DFT results

r²SCAN+rVV10 with HSE06 band edges predicts that R-3c InF3(01-12) on Pbca HfO2(011) has a valence offset (film less substrate) of -2.48 eV and a conduction offset (film less substrate) of -2.05 eV.

r²SCAN+rVV10 gives Pm-3m FeNi3(110) on Ia-3 Lu2O3(110) a shortest distance across of 1.87 Å and an interface dipole of 2.05 eV.

r²SCAN+rVV10 gives Pca21 ZrO2(100) on P-421m BaS3(001) a work of separation of 0.540 J/m², a shortest distance across of 2.75 Å and an interface dipole of 0.0558 eV.

r²SCAN+rVV10 predicts that R-3m Ba3V2O8(0001) on Fd-3m Si(111) has a shortest distance across of 3.38 Å.

r²SCAN+rVV10 gives CrO2(100) (P4_2/mnm) covered by Al(100) (Fm-3m) a work of separation of 4.11 J/m², a shortest distance across of 1.77 Å and a contact potential of -2.14 eV.

r²SCAN+rVV10 predicts that La2SiO5(010) (P2_1/c) covered by LuRh2(111) (Fd-3m) (remark: this method failed a lab check: work of separation) has a work of separation of 1.96 J/m².

r²SCAN+rVV10 predicts that YB6(111) (Pm-3m) covered by LaB6(111) (Pm-3m) has a work of separation of 3.54 J/m², a shortest distance across of 1.75 Å and a contact potential of -0.287 eV.

r²SCAN+rVV10 predicts that PbSe(111) (Fm-3m) covered by Co2Si(101) (Pnma) (remark: this method failed a lab check: work of separation) has a work of separation of 1.73 J/m².

r²SCAN+rVV10 with HSE06 band edges predicts that a BiOBr/PtSTe van der Waals heterostructure (remark: this method failed a lab check: barrier for holes) has a hole barrier from the lower sheet into the upper of 2.95 eV.

r²SCAN+rVV10 predicts that Pm-3m LuPd(100) on Pm-3m HoMg(100) has a work of separation of 3.08 J/m², a shortest distance across of 2.67 Å and a contact potential of 1.54 eV.

r²SCAN+rVV10 predicts that VFeSb(110) (F-43m) covered by CaPtO3(110) (Cmcm) has a work of separation of 3.75 J/m², a shortest distance across of 1.72 Å and an interface dipole of 0.397 eV.

r²SCAN+rVV10 with HSE06 band edges gives Pnma BiF3(010) on Fm-3m GeTe(100), fit 3 a valence offset (film less substrate) of -5.12 eV.

r²SCAN+rVV10 predicts that TiAl(101) on AlF3(11−20) (rhombohedral trifluoride structure) has a spacing of 1.65 Å.

r²SCAN+rVV10 gives Mn2Au(110) (I4/mmm) covered by NbAu2(10-10) (P6/mmm) a shortest distance across of 2.66 Å.

r²SCAN+rVV10 gives Nb3Sn(100) (Pm-3n) covered by YSe(100) (Fm-3m) a work of separation of 1.84 J/m², a shortest distance across of 2.54 Å and a contact potential of -1.09 eV.

r²SCAN+rVV10 predicts that I-42d CuAlSe2(101) on P63/mmc MoSe2(0001) has a work of separation of 0.222 J/m², a shortest distance across of 2.52 Å and an interface dipole of 0.154 eV.